Ru (space group P63/mmc), S trapped at a vacancy, vacancies in equilibrium, under 1 bar of S2, if no compound forms | RPBE on rescaled r²SCAN geometries (remark: not checked against measurements) | base-10 logarithm of the solid solubility of sulfur at 100 °C in atoms per matrix atom: -23.1 | base-10 logarithm of the solid solubility of sulfur at 400 °C in atoms per matrix atom: -14.3 | base-10 logarithm of the solid solubility of sulfur at 800 °C in atoms per matrix atom: -10.2